Computed values

| Compound | Space group | Case | Method | Remark | Result |
|---|---|---|---|---|---|
| BiAs3Se6 | P21/m | (010) surface, 7.7 Å film | HISS+SOC | - | ionization potential 5.9 eV |
| ZrTi2V3C6 | C2/m, no. 12 | Mo_{Ti} defect, 1 out of 4 | BEEF-vdW | doubtful: it includes the strain energy of another functional's geometry | substitution energy E_sub 1.7 eV |
| Ga8N7P | Cm, no. 8 | neutral Vac_{N} defect (site 1 of 5), calculated in a cell of 32 atoms | HSE06 hybrid DFT | - | calculated largest spacing between adjacent energy levels near the Fermi level 0.839 eV; calculated gap between the highest occupied and lowest unoccupied levels 0.000 eV |
| VMoNi8 | P4/m, no. 83 | - | SCAN | doubtful: it includes the strain energy of another functional's geometry | ΔEf -0.1 eV atom⁻¹ |
| KLaO2 | P6_3/mmc, no. 194 | neutral Vac_{O} defect, calculated in a cell of 32 atoms | r2SCAN meta-GGA | - | calculated largest spacing between adjacent energy levels near the Fermi level 3.085 eV; calculated gap between the highest occupied and lowest unoccupied levels 0.557 eV |
| Hf2ZrNbN4 | R-3m | (11-20) surface, 7.9 Å film | PET-OMat-S (machine-learned potential) | - | surface formation energy 2.2 J/m2 |
| Li2AgVS3Se | Cm | - | DFT (PBEsol) | doubtful | mh* (harmonic average over directions) 1.318 m_e |
| MnReFe4Al6 | C2/m, no. 12 | - | DFT (PBEsol) | - | Mn–neighbour distance averaged over the 14 closest atoms 2.694 angstrom; Re–neighbour distance averaged over the 14 closest atoms 2.701 angstrom |